1. CdHfF6 (P4/mmm), -2.25% biaxial strain in the (001) plane: PBEsol (remark: doubtful: the smearing may have much effect on the result) reflectivity at 589 nm 2.253 %, n at 589 nm 1.353, k (589 nm) 0.009
2. CaCu2As2 (#129): r2SCAN reflectivity at 589 nm 32.66 %, n at 589 nm 3.088, n at 193 nm 1.961, k (193 nm) 1.990
3. TaTiCo2 (#47), Pmmm ordering: PBEsol (remark: doubtful: the cells may be in different spin or electronic states, so their differences needn't come from the stated change) reflectivity at 589 nm 51.95 %, n at 589 nm 3.830, k (589 nm) 2.924, n at 193 nm 0.935, k (193 nm) 2.577
4. As2S3 (diarsenic trisulfide) (#11): SOGGA11 reflectivity at 589 nm 50.23 %, n at 193 nm 1.411, k (193 nm) 1.798; vs measured: As2S3 (amorphous): refractive index = 2.41 (at 5300 nm)
5. B2 TiRu: r2SCAN reflectivity at 589 nm 59.51 %, k (589 nm) 3.380, n at 193 nm 0.844
6. AgSbSn (R-3m): AM05 reflectivity at 589 nm 83.45 %, n at 589 nm 1.173, k (589 nm) 4.862, n at 193 nm 0.692, k (193 nm) 1.942
7. AlB2-type TaB2 (P6/mmm): PBEsol reflectivity at 589 nm 68.87 %, n at 589 nm 2.131, k (589 nm) 4.192, n at 193 nm 2.219, k (193 nm) 2.030
8. ZrCu2Pb (#194), in the unit cell of ZrCu2Sn: PBEsol reflectivity at 589 nm 57.55 %, n at 589 nm 4.922, k (589 nm) 3.364, n at 193 nm 1.345, k (193 nm) 2.327
9. CuAu-type NbIr, ε_[001] = -2%, uniaxial: r2SCAN reflectivity at 589 nm 54.80 %, n at 193 nm 1.403, k (193 nm) 2.848
10. Zr2Ta3Cr (R-3m), +2.4% uniaxial strain along [1-100]: r2SCAN reflectivity at 589 nm 58.52 %, n at 589 nm 3.769, k (589 nm) 3.688, n at 193 nm 1.529, k (193 nm) 2.569
11. Sc4FePd (#123): BEEF-vdW reflectivity at 589 nm 48.18 %, n at 589 nm 2.592, k (589 nm) 2.666, n at 193 nm 0.662, k (193 nm) 1.841
12. Sc2Au (#139): TPSS reflectivity at 589 nm 56.93 %, n at 589 nm 1.860, k (589 nm) 3.016, n at 193 nm 1.617, k (193 nm) 2.501
13. LaZn2GeC (Cmcm), +1.6% biaxial strain in the (001) plane, other dimensions held: r2SCAN reflectivity at 589 nm 45.10 %, n at 589 nm 3.109, k (589 nm) 2.402, n at 193 nm 1.195, k (193 nm) 2.005
14. IrPb (#63): r2SCAN reflectivity at 589 nm 55.82 %, n at 589 nm 2.689, k (589 nm) 3.277, n at 193 nm 1.226, k (193 nm) 2.202
15. WMn2Ge (#123), +2.25% equibiaxial strain in (001), other strain components zero: PBEsol reflectivity at 589 nm 61.08 %, n at 589 nm 3.619, k (589 nm) 3.983, n at 193 nm 1.502, k (193 nm) 2.786
16. HgSnSTe (I-4m2), on the lattice of PbSnSTe: PBEsol reflectivity at 589 nm 60.58 %, n at 589 nm 3.601, k (589 nm) 3.921, n at 193 nm 1.345, k (193 nm) 1.609
17. MoW2Al6 (#21): r2SCAN+rVV10 reflectivity at 589 nm 49.47 %, n at 589 nm 2.306, k (589 nm) 2.706, n at 193 nm 2.285, k (193 nm) 3.072
18. Nb5Mo3 (#123), under 5 GPa: PBEsol reflectivity at 589 nm 58.58 %, n at 589 nm 3.286, k (589 nm) 3.656, n at 193 nm 1.004, k (193 nm) 2.907
19. TiSn3SSe7 (#6), -0.8% (001) biaxial strain: r2SCAN+D3(BJ) reflectivity at 589 nm 29.97 %, n at 589 nm 3.163, k (589 nm) 0.858, n at 193 nm 2.020, k (193 nm) 2.308
20. Ru2NiAl3 (#123), in the unit cell of Fe2NiAl3: PBEsol reflectivity at 589 nm 48.71 %, n at 589 nm 2.015, k (589 nm) 2.574, n at 193 nm 2.306, k (193 nm) 1.496
21. Cu4Al (P213): PBEsol+D3(BJ) reflectivity at 589 nm 67.62 %, n at 589 nm 2.289, k (589 nm) 4.178, n at 193 nm 1.057, k (193 nm) 1.786
22. Y2HfTiZn12 (#187): PBEsol reflectivity at 589 nm 53.79 %, n at 589 nm 2.714, k (589 nm) 3.114, n at 193 nm 1.042, k (193 nm) 2.441
23. Pd3Au3In2 (#47), ε_[001] = -1.5%, uniaxial: LDA reflectivity at 589 nm 59.26 %, n at 589 nm 2.457, k (589 nm) 3.489, n at 193 nm 1.484, k (193 nm) 1.811
24. 1T-palladium diselenide, ε_[1-100] = +2%, uniaxial: LAK (remark: doubtful: it relaxed to a cell whose proportions differ from the given one's by over 8%) reflectivity at 589 nm 55.58 %, n at 589 nm 3.732, k (589 nm) 3.349, n at 193 nm 1.392, k (193 nm) 0.761